Computed values

We ran transition-state theory on HSE06-D3(BJ)//r²SCAN+rVV10 on the reaction Cl* + Si3H8 → H* + SiH(SiH3)2Cl on Cl-covered Si₀.₅Ge₀.₅(100)-(2×1) in which both atoms of every dimer carry one Cl each (lateral cell area 1.22 nm², under 10 Pa of gas) (remark: r2SCAN+rVV10 missed its lab check on sticking probabilities; one random arrangement of the alloy) and found that its Arrhenius activation energy referenced to the adsorbed state at 250 °C is 1.37 eV, its common logarithm of the forward reaction rate coefficient (per second, from the adsorbed state) at 250 °C is -2.4, its log10 of the backward rate constant (s⁻¹) at 250 °C is -4.0 and its log10 of the reaction probability per surface collision at 250 °C is -15.5.
When the reaction Hf(NEtMe)4 → C12H31HfN4* + H* (by C-H scission, on the surface's metal atoms; Hf(NEtMe)4 = tetrakis(ethylmethylamido)hafnium) on bare cubic TaN(100), distorted (lateral cell area 1.54 nm², under 10 Pa of gas) is calculated with transition-state theory on optB88-vdW//r²SCAN+rVV10 (remark: r2SCAN+rVV10 missed its lab check on sticking probabilities; a structure isn't fully relaxed; its electronic state is in doubt; the ideal slab's distortion is peculiar to this cell; with estimated vibrations), the Arrhenius activation energy referenced to the adsorbed state at 250 °C is 1.01 eV, the common logarithm of the forward reaction rate coefficient (per second, from the adsorbed state) at 250 °C is 3.3, the log10 of the backward rate constant (s⁻¹) at 250 °C is -5.4 and the log10 of the reaction probability per surface collision at 250 °C is 0.0.
When the reaction Rh(acac)3 → Rh(acac)2* + acac* (Rh(acac)3 = tris(acetylacetonato)rhodium) on clean (100)-oriented TiN surface (in-plane cell area 1.78 nm²) is calculated with rev-vdW-DF2//r²SCAN+rVV10 (remark: r2SCAN+rVV10 missed its lab check on barriers; a higher saddle may lie on the way), the energy of the transition state with respect to the separated reactants is -3.07 eV.
We ran transition-state theory on HSE06-D3(BJ)//r²SCAN+rVV10 on the reaction O-H* + GaMe3 → O-GaMe2* + CH4 (GaMe3 = trimethylgallium) at a full inhibitor layer of (dimethylamino)trimethylsilane (bound by SiMe3(NMe2) + H* → SiC3H9* + C2H7N; 2.8 per nm²), less one molecule per cell, on a-SiO₂ slab with 4.1 surface OH per nm² (lateral cell area 1.45 nm², under 10 Pa of gas) (remark: not checked against measurements; one patch of a glass that a learned potential made; the slab has a lower form; with estimated vibrations) and found that its Arrhenius activation energy referenced to the adsorbed state at 250 °C is 0.95 eV, its common logarithm of the forward reaction rate coefficient (per second, from the adsorbed state) at 250 °C is 4.0, its log10 of the backward rate constant (s⁻¹) at 250 °C is -8.3, its Arrhenius activation energy for desorption of the gaseous product at 250 °C is 0.10 eV, its log10 k_des (k_des in s⁻¹) for the gaseous product at 250 °C is 12.4 and its log10 of the reaction probability per surface collision at 250 °C is -9.4.
When the reaction C4H11OSi* + H2 → SiMe3(OMe) + H* at a full inhibitor layer of methoxytrimethylsilane (bound by SiMe3(OMe) → SiC4H11O* + ½ H2; 2.5 per nm²) on bare Ru(0001) (1.57 nm² cell, gas at 10 Pa) is calculated with transition-state theory on optB88-vdW//r²SCAN+rVV10 (remark: r2SCAN+rVV10 missed its lab check on layers' densities and losses; some of the layer's molecules broke further as it was packed), the Arrhenius activation energy for desorption of the gaseous product at 250 °C is 0.81 eV and the log10 k_des (k_des in s⁻¹) for the gaseous product at 250 °C is 10.2.
When the reaction O-H* + MoCl5 → O-MoCl4* + HCl at a full inhibitor layer of (dimethylamino)trimethylsilane (bound by SiMe3(NMe2) + H* → SiC3H9* + C2H7N; 3.1 per nm²), less one molecule per cell, on OH-covered m-HfO₂(1̄11) (terminal hydroxyls: 2.3 nm⁻², bridging hydroxyls: 2.3 nm⁻²) (lateral cell area 1.31 nm², under 10 Pa of gas) is calculated with transition-state theory on HSE06-D3(BJ)//r²SCAN+rVV10 (remark: not checked against measurements; from a constrained structure, not a true saddle; the reference layer relaxed to a lower form; with estimated vibrations), the lg(r_net / s⁻¹) per site, competing pathways excluded, T = 250 °C is 4.1, the lg(r_net / s⁻¹) per site, competing pathways excluded, T = 400 °C is 4.1 and the lg(r_net / s⁻¹) per site, competing pathways excluded, T = 550 °C is 4.0.
When the reaction Ru(dmbd)(CO)3 → C9H9O3Ru* + H* (by C-H scission; Ru(dmbd)(CO)3 = tricarbonyl(2,3-dimethylbutadiene)ruthenium) on clean (100)-oriented TiC surface (lateral cell area 1.21 nm², under 10 Pa of gas) is calculated with transition-state theory on rev-vdW-DF2//r²SCAN+rVV10 (remark: this method missed its lab check on sticking probabilities; the product can fall back, so it assumes a further step that takes 1 s; with estimated vibrations), the lg(r_net / s⁻¹) per site, competing pathways excluded, T = 150 °C is -9.7, the lg(r_net / s⁻¹) per site, competing pathways excluded, T = 250 °C is -8.4, the lg(r_net / s⁻¹) per site, competing pathways excluded, T = 350 °C is -9.4 and the lg(r_net / s⁻¹) per site, competing pathways excluded, T = 450 °C is -10.3.
When the reaction Ru(tmm)(CO)3 → Ru(tmm)(CO)3* (between the inhibitors; Ru(tmm)(CO)3 = tricarbonyl(trimethylenemethane)ruthenium) at a full inhibitor layer of pyridine (bound by pyridine → C5H4N* + ½ H2; 4.2 per nm²), less one molecule per cell, on clean platinum (111) surface (in-plane cell area 1.67 nm²) is calculated with r²SCAN+rVV10 (remark: not checked against measurements; the inhibitors move aside, over an unknown barrier), the reaction energy to the adsorbed products, relative to the separated reactants is -2.23 eV.
We ran HSE06-D3(BJ)//r²SCAN+rVV10 on the reaction O-H* + RuO4 → O-RuO3(OH)* on a-Al₂O₃ slab with 7.2 surface OH per nm² (in-plane cell area 1.11 nm²) (remark: r2SCAN+rVV10 missed its lab check on barriers; includes a surface proton's move; its electronic state is in doubt; one patch of a glass that a learned potential made; the slab has a lower form) and found that its ΔE‡ (from the adsorbed state) is 1.84 eV.
When the reaction O-H* + Ru(tmm)(CO)3 → O-Ru(CO)3(tmm·H)* (Ru(tmm)(CO)3 = tricarbonyl(trimethylenemethane)ruthenium) at a full inhibitor layer of aniline (bound by aniline + OH* → C6H6N* + H2O; 4.3 per nm²), less one molecule per cell, on a-InGaZnO₄ slab with 6.9 surface OH per nm² (lateral cell area 1.16 nm², under 10 Pa of gas) is calculated with transition-state theory on HSE06-D3(BJ)//r²SCAN+rVV10 (remark: not checked against measurements; one patch of a glass that a learned potential made; other bonds change too; the slab has a lower form; with estimated vibrations), the log10 of the backward rate constant (s⁻¹) at 250 °C is 1.3.
When the reaction HfCp(OMe)3 → Hf(C5H5)(OMe)2* + OMe* (HfCp(OMe)3 = (cyclopentadienyl)trimethoxohafnium) at a full inhibitor layer of acetic acid (bound by AcOH → C2H3O2* + ½ H2; 6.7 per nm²), less one molecule per cell, on clean copper (111) surface (in-plane cell area 1.48 nm²) is calculated with r²SCAN+rVV10 (remark: not checked against measurements; the inhibitors move aside, over an unknown barrier), the energy of the transition state with respect to the separated reactants is 0.06 eV, the ΔE‡ (from the adsorbed state) is 0.88 eV, the ΔE_TS, inhibited minus uninhibited surface, each at its best site is 0.81 eV and the reaction energy to the adsorbed products, relative to the separated reactants is -0.91 eV.
We ran r²SCAN+rVV10 on the reaction C4H11O3Si* + H2 → Si(nBu)(OH)3 + H* at a full inhibitor layer of butyltrihydroxysilane (bound by Si(nBu)(OH)3 + NH2* → SiC4H11O3* + NH3; 3.4 per nm²) on a-Si₃N₄ surface bearing 4.3 NH₂ groups and 4.3 NH groups per nm² (in-plane cell area 1.16 nm²) (remark: this method missed its lab check on layers' densities and losses; its edge-sharing tetrahedra may be unusually reactive; one patch of a glass that a learned potential made; the slab has a lower form) and found that its ΔE‡ (from the adsorbed state) is 2.85 eV, its energy of the transition state with respect to the separated reactants is 2.81 eV, its reaction energy to the adsorbed products, relative to the separated reactants is 1.27 eV, its energy of the separated products relative to the separated reactants is 2.50 eV and its desorption energy of the gaseous by-product is 1.23 eV.
When TaCl5 adsorbed on a full inhibitor layer of aniline (bound by aniline → C6H6N* + ½ H2; 2.7 per nm²) on clean tungsten (110) surface (in-plane cell area 1.48 nm²) is calculated with r²SCAN+rVV10 (remark: not checked against measurements), the E_ads of the molecule (negative = bound) is -1.31 eV.
We ran transition-state theory on HSE06-D3(BJ)//r²SCAN+rVV10 on Ge2H6 adsorbed on H-terminated Si(110) (one H per top-layer Si atom) (in-plane cell area 1.25 nm²) (remark: not checked against measurements) and found that its decadic logarithm of the molecular desorption rate constant in s⁻¹ at 150 °C is 12.2 and its decadic logarithm of the molecular desorption rate constant in s⁻¹ at 250 °C is 12.8.
When the reaction N-H* + Ru(PhEt)(Et-chd) → N-Ru(Et-chd)(PhEt·H)* (Ru(PhEt)(Et-chd) = (1-ethyl-1,4-cyclohexadiene)(ethylbenzene)ruthenium) on amorphous Si2N2O with 1.7 NH2, 3.4 OH and 3.4 NH per nm² (1.18 nm² cell, gas at 10 Pa) is calculated with transition-state theory on optB88-vdW//r²SCAN+rVV10 (remark: r2SCAN+rVV10 missed its lab check on sticking probabilities; a lower path may exist; crowded by its periodic images; its edge-sharing tetrahedra may be unusually reactive; one patch of a glass that a learned potential made; the product can fall back, so it assumes a further step that takes 1 s; the slab has a lower form; with estimated vibrations), the lg(r_net / s⁻¹) per site, competing pathways excluded, T = 150 °C is -18.5, the lg(r_net / s⁻¹) per site, competing pathways excluded, T = 250 °C is -18.0, the lg(r_net / s⁻¹) per site, competing pathways excluded, T = 350 °C is -17.7 and the lg(r_net / s⁻¹) per site, competing pathways excluded, T = 450 °C is -17.5.
We ran optB88-vdW//r²SCAN+rVV10 on the reaction Ru(EtCp)2 → Ru(EtCp)* + EtCp* (Ru(EtCp)2 = bis(ethylcyclopentadienyl)ruthenium) at a full inhibitor layer of aniline (bound by aniline + OH* → C6H6N* + H2O; 4.9 per nm²), less one molecule per cell, on (0001) facet of wurtzite-type ZnO bearing 5.6 bridging hydroxyl (OH) groups per square nanometer (in-plane cell area 1.44 nm²) (remark: not checked against measurements; a structure isn't fully relaxed; a surface atom is drawn up, over an unknown barrier; from a constrained structure, not a true saddle; the polar slab has an unscreened field) and found that its energy of the transition state with respect to the separated reactants is 7.80 eV, its ΔE‡ (from the adsorbed state) is 8.69 eV and its ΔE_TS, inhibited minus uninhibited surface, each at its best site is 7.46 eV.
When the reaction Ru(acac)(CO)2* + H2 → RuH(CO)2* + Hacac on amorphous MoO3 with 4.1 OH per nm² (a model of molybdenum's native oxide), carrying the product of O-H* + Ru(acac)2(CO)2 → O-Ru(acac)(CO)2* + Hacac (lateral cell area 1.46 nm², under 10 Pa of gas) is calculated with transition-state theory on HSE06-D3(BJ)//r²SCAN+rVV10 (remark: not checked against measurements; one patch of a glass that a learned potential made; the precursor's own reaction is doubtful), the Arrhenius activation energy for desorption of the gaseous product at 250 °C is 0.94 eV and the log10 k_des (k_des in s⁻¹) for the gaseous product at 250 °C is 8.9.
When the reaction Ru(dmbd)(CO)3 → Ru(dmbd)(CO)2* + CO* (Ru(dmbd)(CO)3 = tricarbonyl(2,3-dimethylbutadiene)ruthenium) on bare NiSi(010), in the setting Pnma, whose b is the shortest axis (1.13 nm² cell) is calculated with optB88-vdW//r²SCAN+rVV10 (remark: r2SCAN+rVV10 missed its lab check on barriers; the slab has a lower form), the energy of the transition state with respect to the separated reactants is -1.39 eV.
We ran transition-state theory on r²SCAN+rVV10 on the reaction Ru(EtCp)2 → C14H17Ru* + H* (by C-H scission; Ru(EtCp)2 = bis(ethylcyclopentadienyl)ruthenium) at a full inhibitor layer of butanethiol (bound by BuSH → C4H9S* + ½ H2; 7.0 per nm²), less one molecule per cell, on clean rhodium (111) surface (lateral cell area 0.99 nm², under 10 Pa of gas) (remark: not checked against measurements; a higher saddle may lie on the way; assumes that the H is carried off; r2SCAN+rVV10's magnetism here may be an artefact; the reference layer relaxed to a lower form; with estimated vibrations) and found that its lg(r_net / s⁻¹) per site, competing pathways excluded, T = 150 °C is -35.0, its lg(r_net / s⁻¹) per site, competing pathways excluded, T = 250 °C is -28.6 and its lg(r_net / s⁻¹) per site, competing pathways excluded, T = 350 °C is -24.2.
When the reaction Hf(MeCp)2Me(OMe) → Hf(MeCp)2(OMe)* + Me* (Hf(MeCp)2Me(OMe) = methoxo(methyl)bis(methylcyclopentadienyl)hafnium) on clean C54-TiSi₂(001) surface (in-plane cell area 1.57 nm²) is calculated with optB88-vdW//r²SCAN+rVV10 (remark: r2SCAN+rVV10 missed its lab check on barriers; a lower, reacted state exists; the saddle may be that of another motion; the slab has a lower form), the ΔE‡ (from the adsorbed state) is 0.30 eV.
We ran transition-state theory on rev-vdW-DF2//r²SCAN+rVV10 (no better than guessing on published processes) on the initial uptake of TiI4 with no inhibitor on clean Cu(111) vs. amorphous SiO₂ with 4.1 OH/nm² (precursor pressure of 10 Pa) (remark: this method missed its lab check on sticking probabilities; first steps on ideal surfaces, not a film's selectivity; one patch of a glass that a learned potential made; the slab has a lower form; this approach missed its lab check on selectivity; uptake on Cu(111) may be too high; uptake on SiO2 may be too low) and found that its log10 of the Cu(111)/SiO₂ uptake rate ratio at 250 °C is 3.2 and its log10 of the Cu(111)/SiO₂ uptake rate ratio at 400 °C is 3.4.
When the reaction Mo(CO)6 → Mo(CO)5* + CO* at a full inhibitor layer of octylphosphonic acid (bound by OctPO3H2 → PC8H18O3* + ½ H2; 5.9 per nm²), less one molecule per cell, on clean molybdenum (110) surface (lateral cell area 1.54 nm², under 10 Pa of gas) is calculated with transition-state theory on optB88-vdW//r²SCAN+rVV10 (remark: not checked against measurements; from a constrained structure, not a true saddle; other bonds change too; the final products' energy is unknown; the inhibitors move aside, over an unknown barrier; the reference layer relaxed to a lower form; the top may be a constrained point on the way into the layer; with estimated vibrations), the lg(r_net / s⁻¹) per site, competing pathways excluded, T = 150 °C is -53.4, the lg(r_net / s⁻¹) per site, competing pathways excluded, T = 250 °C is -43.9 and the lg(r_net / s⁻¹) per site, competing pathways excluded, T = 350 °C is -37.4.
We ran optB88-vdW//r²SCAN+rVV10 on the reaction Ge-H* + MoOCl4 → Ge-MoOCl3* + HCl on Ge(100)-(2×1), with one H on each dimer atom (1.28 nm² cell) (remark: r2SCAN+rVV10 missed its lab check on barriers; the path was followed in a higher electronic state) and found that its energy of the transition state with respect to the separated reactants is -0.09 eV.
When the reaction [C6H6N]* + Ru(tmm)(CO)3 → [C6H6N]Ru(tmm)(CO)2* + CO (Ru(tmm)(CO)3 = tricarbonyl(trimethylenemethane)ruthenium) at a full inhibitor layer of aniline (bound by aniline → C6H6N* + H*; 3.6 per nm²), less one molecule per cell, on pristine Si–Co–Si trilayer-terminated CoSi₂(111) (lateral cell area 1.10 nm², under 10 Pa of gas) is calculated with transition-state theory on optB88-vdW//r²SCAN+rVV10 (remark: not checked against measurements; a lower path may exist; from a constrained structure, not a true saddle; with estimated vibrations), the lg(r_net / s⁻¹) per site, competing pathways excluded, T = 150 °C is -19.8, the lg(r_net / s⁻¹) per site, competing pathways excluded, T = 250 °C is -16.6 and the lg(r_net / s⁻¹) per site, competing pathways excluded, T = 350 °C is -14.4.
We ran transition-state theory on optB88-vdW//r²SCAN+rVV10 on the reaction O-H* + HfCp2Me2 → O-Hf(C5H5)Me2* + CpH (HfCp2Me2 = bis(cyclopentadienyl)dimethylhafnium) on native oxide of Co metal (wurtzite CoO(0001) model, 5.7 bridging OH groups per nm²) (lateral cell area 1.40 nm², under 10 Pa of gas) (remark: r2SCAN+rVV10 missed its lab check on sticking probabilities; a lower path may exist; this method nearly closes the oxide's gap; with estimated vibrations) and found that its common logarithm of the forward reaction rate coefficient (per second, from the adsorbed state) at 250 °C is 3.9.
We ran r²SCAN+rVV10 on the reaction Ru(EtCp)2 → C14H17Ru* + H* (by C-H scission; Ru(EtCp)2 = bis(ethylcyclopentadienyl)ruthenium) at a full inhibitor layer of trimethoxy(propyl)silane (bound by Si(nPr)(OMe)3 → SiC6H15O3* + ½ H2; 1.4 per nm²) on clean cobalt (0001) surface (in-plane cell area 1.47 nm²) (remark: not checked against measurements; the inhibitors move aside, over an unknown barrier) and found that its reaction energy to the adsorbed products, relative to the separated reactants is -0.87 eV.